An interstitial gold atom (Au_{i}) in zinc-blende GeSi (ordered structure, +1 charge state) was studied in DFT-PBEsol (remark: rough, as an atom is too loosely held to be harmonic), where its smallest eigenvalue of the on-site force-constant matrix of Au equals 1.2 eV/Å², its on-site force constant of Au along the intermediate principal axis equals 10.3 eV/Å² and its maximum principal value of the onsite force-constant tensor Φii of the gold atom equals 10.3 eV/Å².

the reaction Ru(C2H5)Cp(CO)2* → Ru(C2H5)Cp(CO)* + CO* on Ru(10-15) precovered with 8.9 CO per nm² (surface cell area 1.69 nm²) was studied in harmonic transition-state theory on rev-vdW-DF2 (remark: this method missed its lab check on clean surfaces' barriers; any barrier to entering the layer is left out; may be too fast, as any rise to the separated fragments isn't counted), where its log10 of the probability of reaction per impinging gas molecule at 300 °C, provided the layer does not block it equals 0.0.

Within RPBE on r2SCAN geometries, ruthenium diffusing interstitially in cubic Ni3Si in No. 221 (remark: not checked against measurements; a lower path may be missing) is found to have an activation energy for migration within the (001) plane of 0.95 eV, an upper bound on the barrier to 3D long-range migration, Em of 1.26 eV, a solution energy at the highest saddle point, relative to bulk Ru of 4.79 eV and an Em for the direct interstitial mechanism, solute never residing on a host site of 1.18 eV.

Ru at the Σ3(112)[1-10] symmetric tilt GB in fcc Ir (boundary loaded with 1.38 solute atoms per nm²) was studied in DFT-PBEsol (remark: the same calculation in r2SCAN missed its lab check; the solute's site lies off the boundary plane), where its energy change on moving the solute from its most stable bulk Ir site to the most stable segregation site (negative if bound) equals 0.01 eV.

Within HSE06 on r2SCAN geometries, an In atom (bonded to 5 O; 3.23 Å from the defect) at an O vacancy (charge 0; the missing O was bonded to 3 In and 1 Ga; nearest metals Ga at 1.6 Å, In at 2.1 Å, In at 2.3 Å, In at 2.6 Å and In at 3.2 Å) in amorphous In-Ga oxide (In:Ga = 1:1) (remark: such values missed their lab check, which had only other elements; a learned potential made the glass) is found to have a quadrupole coupling constant C_Q of ¹¹⁵In of 199 MHz.

N_O defect near the interface between amorphous Al2O3 and the amorphous InGa3Zn2O8 beneath it (1.1 Å from interface 1 in a-InGa3Zn2O8, coordinated by 2 Ga and 1 In) was studied in HISS (remark: one site in one model; includes a wider rearrangement of the stack; not converged with the cell's size; an unsure charge correction; its depth differs with its charge; the same calculation in HSE06 missed its lab check), where its U_eff = E(q+1) + E(q−1) − 2E(q) at q = +4 equals 0.27 eV and its U_eff = E(q+1) + E(q−1) − 2E(q) at q = +3 equals 0.58 eV.

A Ga atom (bonded to 4 O; 2.94 Å from the defect) at an O vacancy holding one H (charge -1; as H on metal; the missing O was bonded to 4 In; nearest metals In at 2.1 Å, In at 2.2 Å, In at 2.3 Å, In at 2.4 Å and Ga at 2.7 Å) in amorphous ternary oxide containing indium and gallium in a mole ratio of 2 to 1 was studied in DFT-r2SCAN (remark: such values missed their lab check; a learned potential made the glass; it may ionize in a larger cell; metals trap two of the electrons, and in HSE06 such forms are almost never as stable as charge +1), where its ⁷¹Ga C_Q equals 21.0 MHz and its EFG asymmetry parameter η equals 0.19.

Within r2SCAN+rVV10, polar orthorhombic ZrO2 (space group Pca2_1) with 3.12% of the cations replaced by Ge and 3.12% by Ce (at zero stress, single quasirandom Zr30GeCeO64 supercell without domain walls, tensor axes: 1 long axis, 3 along P (P = 0 in fluorite)) (remark: not checked against measurements) is found to have an e33 of -1.79 C/m², an e31 of -1.83 C/m², an e32 of -1.97 C/m², an e15 of -0.25 C/m² and an e24 of 0.81 C/m².

Within DD-r2SCAN, the vacancy–beryllium complex (v_{Sb}–Be_{Ga}) in GaSb-I (most stable geometry for each charge state) (remark: not checked against measurements) is found to have a charge-state +2 relaxation volume, Fermi level pinned to the valence band edge of 16.2 Å³, a V_rel (q = +2, EF = CBM) of 62.7 Å³, a dE_f/dε_∥ ((001) biaxial strain, tension positive, charge state +2, EF = E_VBM) of -64 meV/%, a lowest slope of formation energy vs. tensile strain among defect orientations, uniaxial stress along [110], charge +2, Fermi level at the valence band maximum of -34 meV/% and a formation energy change per unit tensile strain under [110] uniaxial stress, highest value over orientations, q = +2, EF at the valence band maximum of -28 meV/%.

a lone W adatom on 1.5% biaxially compressed Al(111) was studied in transition-state theory on PBEsol (remark: not checked against measurements; the adatom is metastable, as it's lower once it enters or rearranges the surface; the prefactor is assumed, and may be tenfold off), where its jump rate per path along the easiest diffusion direction at 25 °C equals 3.8e+10 s⁻¹ and its jump rate per path along the easiest diffusion direction at 100 °C equals 1.3e+11 s⁻¹.

Within ωB97M-V/SMD//B3LYP-D4 with 12 explicit outer waters, [Zr(C4H4O4)(OH)2(H2O)2]⁰(aq) (octahedral, singlet, ligand bound by 2 carboxyl O; ligand, in any protonation state: succinate) is found to have a total IAO charge on the outer water molecules of 0.03 e.

As on N's site next to F on N's site in wurtzite GaN in P63mc (charge +1, spin 1/2, about C1 symmetry, nucleus: Ga with 4 N at 1.94 to 1.96 Å, 3.15 Å from the atom with the most spin) was studied in r2SCAN on HSE06 geometries (remark: this charge is never the stable one; the isotropic part lacks core polarization; in a test radical the isotropic part was over 25% off the all-electron value), where its Fermi contact term for ⁶⁹Ga equals 49.8 MHz and its anisotropic part (A∥ − a_iso)/2 of the ⁶⁹Ga hyperfine interaction equals 3.29 MHz.